| crystal | symmetry | case | method | remark | result |
|---|---|---|---|---|---|
| yttrium oxide chloride | R3̄m | - | HSE06+D3 | - | calculated Eg 5.9 eV |
| Ba1 O4 Sr1 | C2/m | under an applied pressure of 4 GPa | DFT-PBEsol | - | a-axis length 6.563 Å; length of lattice vector b 5.109 Å; unit cell dimension c 5.138 Å; density ρ 5.570 g/cm3; average nearest-neighbour interatomic distance 1.834 Å; shortest center-to-vertex distance in the Ba coordination polyhedron 2.552 Å |
| Mg4 S1 Se2 Te1 | C222 | +1.6% strain applied along the [001] axis | revTPSS | - | CBM effective mass 0.22 m0 |
| Al3B4N4P3 | Imm2 | - | rev-vdW-DF2 | - | volume per atom 11 Å³/atom |
| C₄H₁₂Br₄CuN₂ | C2/c | under an applied pressure of 3 GPa | HISS | - | net magnetic moment μ 0.0 μ_B/atom |
| lead tetroxide | Pbam | +1% strain applied along the [100] axis | optB88-vdW | - | CBM effective mass 0.60 m0 |
| Al1 Ru2 Ti3 | P4/mmm | - | DFT-PBEsol | - | E_form -0.6 eV/atom |
| Hg1 Se1 Sn2 Te2 | I4/mmm | - | AM05+U+SOC | - | density of electronic states g(E) within roughly 0.2 eV on either side of the Fermi level 0.305 states/eV per atom |
| Cd2 Sn2 Sr1 | P2₁/m | - | DFT-PBEsol | - | volume per atom 27 Å³/atom |
| Ta5Cr4 | I4/mmm | -3% biaxial strain in the (110) plane, other dimensions held | DFT-r2SCAN | - | average nearest-neighbour interatomic distance 2.548 Å; shortest center-to-vertex distance in the Cr coordination polyhedron 2.502 Å; distance from chromium to the furthest atom in its first coordination sphere 3.169 Å |
| Au1 Ba2 Co1 | R3m | at the lattice parameters of Ba₂IrAu | DFT-PBEsol | doubtful | mean carrier speed at the Fermi energy 1.935 10⁵ m/s |
| Cs4RbKP2 | P-62m | - | DFT-HSE06 | - | E_form -0.2 eV/atom |